Computed values

crystal  symmetry  system  method  remark  result
In6MoO12  R-3  Mn on In's site, in the growth that favours it most  r2SCAN with HSE06 band edges  further charges may be stable  defect formation energy ΔH$_{D}$,q (q = +4, E$_{F}$ = E$_{V}$) -5.24 eV; defect formation energy ΔH$_{D}$,q (q = +3, E$_{F}$ = E$_{V}$) -4.32 eV; defect formation energy ΔH$_{D}$,q (q = +2, E$_{F}$ = E$_{V}$) -3.24 eV; defect formation energy ΔH$_{D}$,q (q = +1, E$_{F}$ = E$_{V}$) -1.96 eV; defect formation energy ΔH$_{D}$,q (q = 0, E$_{F}$ = E$_{V}$) 0.19 eV
TiFeP  Pnma  (001) surface, ending in Fe over P  DFT (r2SCAN)  -  outward displacement of the outermost Fe atoms relative to the slab centre -0.05 Å
TaOI$_{2}$  C2/m  C$_\text{O}$ center, in equilibrium with the phases into which the crystal would decompose  r2SCAN+rVV10 with HSE06 band edges  -  defect formation energy ΔH$_{D}$,q (q = -2, E$_{F}$ = E$_{V}$) 7.55 eV
gallium monoselenide (GaSe)  C2/m  O$_\text{Se}$ center, site 4i at 0.34 0 0.32, in the growth that favours it most  r2SCAN+rVV10 with HSE06 band edges  -  defect formation energy ΔH$_{D}$,q (q = 0, E$_{F}$ = E$_{V}$) 0.93 eV; defect formation energy ΔH$_{D}$,q (q = -1, E$_{F}$ = E$_{V}$) 3.60 eV; defect formation energy ΔH$_{D}$,q (q = -2, E$_{F}$ = E$_{V}$) 5.20 eV
brannerite-type copper(II) metavanadate (110)  C2/m  terminated by O over O and V, from the bulk band edges  hybrid DFT (HSE06)  -  electron affinity (EA) 5.1 eV
CsTaB2O6  Pmn21  self-trapped electron  DFT (r2SCAN)  -  energy gain upon self-trapping 0.13 eV; level position below the CBM 0.93 eV; energy cost of the lattice distortion 0.80 eV; hopping energy barrier E$_{hop}$ 0.04 eV
TiSiO4 (titanium orthosilicate)  No. 216  Ti-site Tb  r2SCAN with HSE06 band edges  further charges may be stable  zero-phonon energy for electron capture at a centre of charge 0 3.72 eV; Franck-Condon shift d$_{FC}$ for capture of an electron by a center of charge 0 1.14 eV; peak emission energy E$_{em}$ for electron capture at charge 0 (if radiative) 2.58 eV; full width at half maximum of the emission band at room temperature for electron capture at charge 0 0.75 eV
diantimony trisulfide (Sb$_{2}$S$_{3}$)  C2/m  migration of the S interstitial, path: the easiest  r2SCAN+rVV10 on a learned potential's paths  -  migration energy 0.62 eV
MnVS$_{4}$  P2/m  -  r2SCAN+rVV10  -  energy cost of exfoliation per unit area (ΔE$_{exf}$) 22.2 meV/Å^2; E$_{exfoliation}$ 71 meV/atom; exfoliation energy relative to a lower-energy bulk stacking 22.9 meV/Å^2; monolayer density of states at the Fermi level 0.20 per eV per atom; monolayer band overlap 0.69 eV
quartz (silicon(IV) oxide)  P3$_{2}$21  nearest-neighbor Ga$_\text{Si}$–Li$_\text{i}$ pair  DFT (r2SCAN)  Ga_Si–Li_i(-2) can rearrange into a lower defect; the host may rearrange around Ga_Si–Li_i(-2); some electrons of Ga_Si–Li_i(-2) may be the host's own; Ga_Si–Li_i can rearrange into a lower defect; the host may rearrange around Li_i(-1)  complex binding energy (positive = bound) for Ga$_\text{Si}^{-}$ + Li$_\text{i}^{-}$ -> (Ga$_\text{Si}$-Li$_\text{i}$)$^{2-}$ 0.25 eV
wurtzite gallium mononitride  -  nearest-neighbor Ca$_\text{Ga}$–H$_\text{i}$ pair  hybrid DFT (HSE06)  shallow levels aren't counted  q$_{max}$ (most positive stable charge) 1 e; minimum stable charge 0 e
C-type yttrium sesquioxide  -  nearest-neighbor Si$_\text{Y}$–Vac$_\text{Y}$ pair  hybrid DFT (HSE06)  the host may rearrange around Si_Y–v_Y(0)  complex binding energy (positive = bound) for neutral pair from neutral constituents 4.48 eV
Na3SbO3  I-43m  N on O's site, in the growth that favours it most  r2SCAN with HSE06 band edges  further charges may be stable  defect formation energy ΔH$_{D}$,q (q = 0, E$_{F}$ = E$_{V}$) 2.70 eV; defect formation energy ΔH$_{D}$,q (q = -1, E$_{F}$ = E$_{V}$) 4.61 eV
Mg$_{2}$CdS$_{3}$  Fdd2  Vac$_\text{Cd}$ center, in the growth that favours it most  r2SCAN with HSE06 band edges  further charges may be stable  defect formation energy ΔH$_{D}$,q (q = +4, E$_{F}$ = E$_{V}$) 0.78 eV; defect formation energy ΔH$_{D}$,q (q = +3, E$_{F}$ = E$_{V}$) 0.82 eV; defect formation energy ΔH$_{D}$,q (q = +2, E$_{F}$ = E$_{V}$) 1.01 eV; defect formation energy ΔH$_{D}$,q (q = +1, E$_{F}$ = E$_{V}$) 2.37 eV; defect formation energy ΔH$_{D}$,q (q = 0, E$_{F}$ = E$_{V}$) 3.13 eV; defect formation energy ΔH$_{D}$,q (q = -1, E$_{F}$ = E$_{V}$) 3.97 eV
WSeS  P-3m1  neutral S vacancy, site 2d at 1/3 2/3 0.82, S-rich  r2SCAN+rVV10  -  energy of formation with atoms fixed at their unrelaxed positions 3.75 eV; net moment change 0.0 Bohr magnetons
MgSnAsP (010)  Cc  terminated by Mg over SnAsP  r2SCAN+rVV10  -  γ$_{surf}$ 0.8 J/m^2